Computed values

A neutral Nb-on-Na antisite in NaLiTaNbO6 (R3) (40-atom cell) was studied in GGA-PBE, where its net spin moment of the cell equals 2.001 μB and its largest spin moment on one atom equals 1.096 μB.
The point defect As$_\text{i}$[0] in Al$_{2}$As$_{7}$Ga$_{5}$ (Cm) (42 atoms per supercell) was studied in LDA (remark: doubtful), where its net spin moment of the cell equals 0.333 μB and its largest spin moment on one atom equals 0.110 μB.
A vanadium dopant on a W site in a sheet of S$_{2}$W (1-in-12 replacement) was studied in GGA-PBE (remark: doubtful), where its net spin moment of the cell equals 0.455 μB and its largest spin moment on one atom equals 0.085 μB.
Within r²SCAN, the point defect V$_\text{Ta}$[0] in NbO$_{5}$Ta (P2$_{1}$/m) (28 atoms per supercell) is found to have a net spin moment of the cell of 3 μB and a largest spin moment on one atom of 0.621 μB.
The point defect Br$_\text{i}$[0] in Br$_{2}$InK (P-3m1) (36 atoms per supercell) was studied in GGA-PBE, where its net spin moment of the cell equals 1 μB and its largest spin moment on one atom equals 0.080 μB.
The point defect V$_\text{Nb}$[0] (site 1 of 2) in CaNb$_{2}$O$_{8}$Zr (C2) (24 atoms per supercell) was studied in vdW-DF, where its net spin moment of the cell equals 5 μB and its largest spin moment on one atom equals 0.998 μB.
The point defect Sn$_\text{Ta}$ (site 1 of 2) in AgLiO$_{6}$Ta$_{2}$ (R3) (1-in-8 replacement) was studied in r²SCAN, where its net spin moment of the cell equals 1 μB and its largest spin moment on one atom equals 0.157 μB.
The point defect Sn$_\text{Al}$ in Al$_{2}$F$_{9}$Fe (P-3m1) (Sn doping level: 16.7%) was studied in r²SCAN, where its net spin moment of the cell equals 14 μB and its largest spin moment on one atom equals 4.164 μB.
Within GGA-PBE, the point defect V$_\text{Si}$[0] in GeO$_{4}$Si (P2$_{1}$) (24 atoms per supercell) is found to have a net spin moment of the cell of 3.999 μB and a largest spin moment on one atom of 0.777 μB.
Within r²SCAN+rVV10, the point defect Al$_\text{Ge}$ in Ge$_{3}$N$_{8}$Si$_{3}$ (P-6) (Al doping level: 8.33%) (remark: doubtful: the moment doesn't fit the electron count, so bands are partly filled on this k-mesh) is found to have a net spin moment of the cell of 0.828 μB and a largest spin moment on one atom of 0.239 μB.
Within r²SCAN+D4, the point defect V$_\text{Mg}$[0] in spinel In$_{2}$MgO$_{4}$ (28 atoms per supercell) is found to have a net spin moment of the cell of 2 μB and a largest spin moment on one atom of 0.456 μB.
Cl substituting for Se in CuCNSe (R3m) (1 in 8) was studied in GGA-PBE (remark: doubtful: the moment doesn't fit the electron count, so bands are partly filled on this k-mesh), where its net spin moment of the cell equals 0.635 μB and its largest spin moment on one atom equals 0.076 μB.
Within GGA-PBEsol, the point defect C$_\text{N}$ (next to 1 Al and 3 Sc) in AlN$_{2}$Sc (P3m1) (1-in-18 replacement) is found to have a net spin moment of the cell of 1 μB and a largest spin moment on one atom of 0.364 μB.
Zn substituting for Ga in a sheet of ordered Al0.5Ga0.5Cl3 (1/4 substitution) was studied in GGA-PBEsol, where its net spin moment of the cell equals 1 μB and its largest spin moment on one atom equals 0.055 μB.
Within PBE+D3(BJ), the point defect O$_\text{N}$ (site 1 of 2) in AsF$_{4}$N$_{2}$P (Cm) (1-in-6 replacement) is found to have a net spin moment of the cell of 1 μB and a largest spin moment on one atom of 0.237 μB.
The point defect N$_\text{O}$ (site 3 of 3) in O$_{5}$Ta$_{2}$ (Cmmm) (N doping level: 10%) was studied in GGA-PBE, where its net spin moment of the cell equals 1 μB.
The point defect Al$_\text{Zn}$ (site 2 of 2) in Cd$_{3}$MgS$_{6}$Zn$_{2}$ (P3m1) (1-in-6 replacement) was studied in GGA-PBE (remark: doubtful: the moment doesn't fit the electron count, so bands are partly filled on this k-mesh), where its net spin moment of the cell equals 0.551 μB and its largest spin moment on one atom equals 0.032 μB.
Within PBE+D3(BJ), the point defect In$_\text{Mg}$ in As$_{2}$Mg$_{2}$Sr (P-3m1) (-3% biaxial strain in the (0001) plane (indexed on the ordered cell), 25% In doping) (remark: doubtful: the moment doesn't fit the electron count, so bands are partly filled on this k-mesh) is found to have a net spin moment of the cell of 0.526 μB and a largest spin moment on one atom of 0.046 μB.
The point defect Se$_\text{As}$ (next to 1 Ga and 3 In) in As$_{2}$Ga$_{2}$InP (P3m1) (Se doping level: 25%) was studied in PBE+D3(BJ) (remark: doubtful), where its net spin moment of the cell equals 0.210 μB and its largest spin moment on one atom equals 0.023 μB.
The point defect V$_\text{C}$[0] in 3R graphite (C) (32 atoms per supercell) was studied in SCC-DFTB+LJ (tight binding) (remark: doubtful: the moment doesn't fit the electron count, so bands are partly filled on this k-mesh), where its net spin moment of the cell equals 1.778 μB and its largest spin moment on one atom equals 0.419 μB.
Within mBJ, the point defect Sb$_\text{Si}$ (site 2 of 2) in alpha-N$_{4}$Si$_{3}$ (1-in-12 replacement) is found to have a net spin moment of the cell of 1 μB and a largest spin moment on one atom of 0.239 μB.
The point defect V$_\text{Rb}$[0] in CsO$_{2}$Rb (Imm2) (32 atoms per supercell) was studied in GGA-PBEsol (remark: doubtful: the moment doesn't fit the electron count, so bands are partly filled on this k-mesh), where its net spin moment of the cell equals 0.819 μB and its largest spin moment on one atom equals 0.063 μB.
The point defect V$_\text{Ge}$[0] in GeMg$_{2}$O$_{6}$Sn (R3) (40 atoms per supercell) was studied in GGA-PBE, where its net spin moment of the cell equals 4 μB and its largest spin moment on one atom equals 0.544 μB.
Within HSE03, a neutral Mg vacancy (4-fold site) in Mg2AsI (P3m1) (under -0.75% of biaxial strain in the (0001) plane (on the ordered crystal's own axes), 36-atom cell) (remark: doubtful) is found to have a net spin moment of the cell of 2 μB.
The point defect Sn$_\text{As}$ (site 1 of 2) in Al$_{5}$As$_{2}$P$_{3}$ (R3m) (1-in-8 replacement) was studied in LDA (remark: doubtful: the moment doesn't fit the electron count, so bands are partly filled on this k-mesh), where its net spin moment of the cell equals 0.555 μB and its largest spin moment on one atom equals 0.094 μB.
The point defect Ti$_\text{V}$ in zircon-type O$_{4}$VY (1-in-6 replacement) was studied in GGA-PBEsol, where its net spin moment of the cell equals 1 μB and its largest spin moment on one atom equals 0.104 μB.
Within r²SCAN+D3(BJ), the point defect Zn$_\text{Al}$ in AlGaO$_{3}$ (R-3) (Zn doping level: 25%) is found to have a net spin moment of the cell of 1 μB and a largest spin moment on one atom of 0.146 μB.
The point defect V$_\text{As}$[0] (site 4 of 6) in AlAs$_{6}$B$_{5}$ (Pm) (24 atoms per supercell) was studied in r²SCAN (remark: doubtful: the moment doesn't fit the electron count, so bands are partly filled on this k-mesh), where its net spin moment of the cell equals 0.567 μB and its largest spin moment on one atom equals 0.062 μB.
Within GGA-PBE, a neutral Ge-on-Te antisite (site 3 of 4) in Sn4GeSeTe4 (Cm) (30-atom cell) (remark: doubtful) is found to have a net spin moment of the cell of 0.233 μB and a largest spin moment on one atom of 0.037 μB.
Within AM05, the point defect Bi$_\text{Zn}$ in MgTe$_{3}$Zn$_{2}$ (Imm2) (1-in-10 replacement) is found to have a net spin moment of the cell of 0.999 μB and a largest spin moment on one atom of 0.305 μB.
Within GGA-PBE, the point defect C$_\text{N}$ (site 1 of 3) in In$_{2}$N$_{5}$Sc$_{3}$ (C2/m) (C doping level: 6.67%) (remark: doubtful) is found to have a net spin moment of the cell of 0.254 μB and a largest spin moment on one atom of 0.043 μB.
Within PBE+D3(BJ), the point defect Ag$_\text{Si}$ (site 1 of 2) in O$_{2}$Si (I-4m2) (Ag doping level: 20%) is found to have a net spin moment of the cell of 1 μB and a largest spin moment on one atom of 0.324 μB.